First-principles data

MoN₂Nb (P3̄m1, no. 164); DFT (PBEsol); E_f -0.93 eV atom⁻¹
CuPd₂Pt₃ (P3̄m1, no. 164); vdW-DF3-opt2; E_f -0.07 eV atom⁻¹
BaP₁₀Si₇ (P1, no. 1); r2SCAN meta-GGA; E_f -0.37 eV atom⁻¹
AlTiW₆ (R3̄m, no. 166); PET-OMat-S (machine-learned potential); E_f 0.03 eV atom⁻¹
MnPt6In (P4/mmm); MS2; E_f -0.42 eV atom⁻¹
Ag₂Al₄CuPt (P3m1, no. 156); PET-OMat-S (machine-learned potential); E_f -0.32 eV atom⁻¹
As₈Ga₅In₃ (R3m, no. 160), R3m order with 38% unlike pairs; mBEEF (remark: doubtful: it includes the strain energy of another functional's geometry); E_f -0.36 eV atom⁻¹
C₂Pd₅Pt (C2, no. 5); DFT (PBEsol); E_f 0.15 eV atom⁻¹